First-principles data

crystal & system & method & remark & result \\
\hline
H-covered Ge(110) & reaction SnH4(g) + H* → SnH3* + H2(g) (exchange with a surface group; the two bonds swap partners) at a surface Ge atom, 1.36 nm² cell & RPBE//r²SCAN+rVV10 & not checked against measurements & binding energy before reaction (negative if bound) 0.09 eV; ΔE_rxn from the separated reactants to the separated products, at the most favourable site found -0.26 eV \\
CH3NH2 adsorbate on Ru/Si-terminated RuSi(110) in the CsCl structure & - & RPBE//rev-vdW-DF2 & the same calculation in rev-vdW-DF2 missed its lab check on binding energies & adsorption free energy in the harmonic approximation at 200 °C and 10 Pa 0.77 eV; adsorption free energy in the harmonic approximation at 300 °C and 10 Pa 1.02 eV; adsorption free energy in the harmonic approximation at 400 °C and 10 Pa 1.26 eV \\
bare Ru(0001) & reaction RuO4 → RuO3* + O* at a full inhibitor layer of 3-hexyne (bound by hexyne → C6H9* + ½ H2; 3.2 per nm²), 1.57 nm² cell, gas at 10 Pa & transition-state theory on optB88-vdW//r²SCAN+rVV10 & not checked against measurements; from a constrained structure, not a true saddle; its electronic state is in doubt; the top may be a constrained point on the way into the layer; with estimated vibrations & log10 of the reverse rate constant in s⁻¹ at 250 °C -10.8; log10 of the reactive uptake coefficient at 250 °C 0.0 \\
a-HfO2 with a surface OH coverage of 6.7 per nm² & reaction O-H* + Hf(NEtMe)4 → O-Hf(NEtMe)3* + HNEtMe (Hf(NEtMe)4 = tetrakis(ethylmethylamido)hafnium) at a full inhibitor layer of aniline (bound by aniline + OH* → C6H6N* + H2O; 4.2 per nm²), supercell area 1.19 nm², p_gas = 10 Pa & transition-state theory on ωB97M-V//r²SCAN+rVV10 & not checked against measurements; a surface atom is drawn up, over an unknown barrier; an unconfirmed saddle; crowded by its periodic images; one patch of a glass that a learned potential made; with estimated vibrations & log10 of the net rate per site in s⁻¹ at 150 °C, ignoring competing reactions -21.3; log10 of the net rate per site in s⁻¹ at 250 °C, ignoring competing reactions -18.6; log10 of the net rate per site in s⁻¹ at 350 °C, ignoring competing reactions -16.8 \\
amorphous InGaZnO4 of low density (5.53 g/cm³) & O atom (bonded to 3 In and 1 Zn; 3.47 Å from the defect) at interstitial H (charge -1; as a hydroxyl; nearest metals Zn at 2.4 Å, Zn at 2.6 Å, In at 2.8 Å, Zn at 3.2 Å and In at 3.3 Å) & r2SCAN & such values missed their lab check; a learned potential made the glass; metals trap two of the electrons, and in HSE06 such forms are almost never as stable as charge +1 & C_Q (e²qQ/h) of ¹⁷O -1.82 MHz; quadrupolar asymmetry 0.70 \\
a-Al2O3 with a surface OH coverage of 7.2 per nm² & reaction Ru(tmm)(CO)3 → Ru(tmm)(CO)2* + CO (Ru(tmm)(CO)3 = tricarbonyl(trimethylenemethane)ruthenium) at a full inhibitor layer of bis(dimethylamino)dimethylsilane (bound by SiMe2(NMe2)2 + H* → SiC4H12N* + C2H7N; 1.8 per nm²), less one molecule per cell,, 1.11 nm² supercell & HSE06-D3(BJ)//r²SCAN+rVV10 & not checked against measurements; one patch of a glass that a learned potential made; the slab has a lower form & E(adsorbed products) − E(separated reactants) 0.00 eV; energy of the separated products relative to the separated reactants 0.38 eV \\
the reaction HI* + Br* → HBr* + I* on W(110) & - & harmonic transition-state theory on r²SCAN+rVV10//rev-vdW-DF2 & the same calculation in rev-vdW-DF2 missed its lab check on barriers & common logarithm of the rate constant of the forward reaction in s⁻¹ per site, at 200 °C and unit coverages 10.2; common logarithm of the rate constant of the forward reaction in s⁻¹ per site, at 300 °C and unit coverages 10.6; common logarithm of the rate constant of the forward reaction in s⁻¹ per site, at 400 °C and unit coverages 10.8; common logarithm of the rate constant of the back reaction in s⁻¹ per site, at 300 °C and unit coverages 11.2 \\
interstitial Cl in amorphous In-Zn-O with an In/Zn atomic ratio of 1/1 & E_F at the CBM, referenced to ½Cl2 & HSE06 (relaxed in HSE06) & a learned potential made the glass; not checked against measurements & σ(E_f) over sites, q = -1 0.35 eV \\
substitutional Bi on the Te site in freestanding 2H-MoTe2 monolayer & - & rev-vdW-DF2 & such values missed their lab check & donor level (+/0) above E_v -0.18 eV; donor level (+/0) below E_c 1.29 eV; ε(+1/0) vs. vacuum -5.26 eV; acceptor level (0/-) above E_v 0.42 eV; acceptor level (0/-) below E_c 0.69 eV; ε(0/-1) vs. vacuum -4.66 eV \\
elementary step Hf(HCl)(NH2)Cl3* → Hf(NH2)Cl3* + HCl* on HfN(100) with mixed Hf/N termination & - & optB88-vdW//rev-vdW-DF2 & the same calculation in rev-vdW-DF2 missed its lab check; the program warned about an electronic state; freeing the products takes more than this barrier; a reactant or product has no intact minimum & forward activation barrier from the adsorbed reactant 0.22 eV \\
CH3CHCH adsorbed on Si-terminated Mo3Si(110) & - & r²SCAN+rVV10//rev-vdW-DF2 & the same calculation in rev-vdW-DF2 missed its lab check & E_form using CH4 gas and H2 gas as references 2.56 eV \\
Al substituting for Ir at the Σ5 (310)[001] symmetric tilt grain boundary in CsCl-type IrAl & substituting for Ir 1.3 Å from the boundary plane, one antisite atom per 0.85 nm² & r2SCAN & not checked against measurements & energy change on moving the solute from a substitutional site in bulk IrAl to the segregation site -1.67 eV \\
PCl3 adsorbed on the α-cristobalite SiO2 (101) surface with 2.4 OSiMe3 nm⁻² and 2.4 OH nm⁻² & molecular adsorbate, areal density 0.61 nm⁻² & rev-vdW-DF2//r²SCAN+rVV10 & not checked against measurements; distant slab atoms move, so it may depend on the cell's size; one of several forms of this termination & binding energy to the surface (negative if bound) -0.36 eV \\
isolated neutral Mg–Y diatomic system & lowest of the calculated electronic states & scalar-relativistic r²SCAN & - & HOMO energy at 0.2 Å -2.75 eV; HOMO energy at 0.25 Å -2.61 eV; HOMO energy at 0.3 Å -3.59 eV; HOMO energy at 0.35 Å -3.11 eV; HOMO energy at 0.4 Å -2.57 eV; HOMO energy at 0.45 Å -2.14 eV \\
bare Mo(110) & C atom (bonded to O and 2 C, and to Mo of the surface) of intact adsorbed acetylacetone (enol), coverage 0.89 per nm² & r²SCAN on r²SCAN+rVV10 geometries & - & Bader charge on C in the ground state 0.38 e; C Bader charge (core-hole state, incl. hole charge) -0.65 e; adsorbate's uptake of Bader electrons in response to core ionisation (overstates the charge transfer) 0.84 \\
β-Si3N4 & vacancy–vacancy defect pair (Vac(Si)–Vac(N)), charge 0, spin 1/2, on the N site with 3 Si at a mean 1.73 Å, about Cs symmetry, nucleus: Si with 4 N at 1.70 to 1.77 Å, 3.41 Å from the atom with the most spin, mean of 2 alike & r²SCAN on HSE06 geometries & the isotropic part lacks core polarization & ²⁹Si isotropic hf coupling (A_xx + A_yy + A_zz)/3 2.63 MHz; anisotropic HF interaction constant b for ²⁹Si (defined by A∥ = a + 2b) -0.36 MHz \\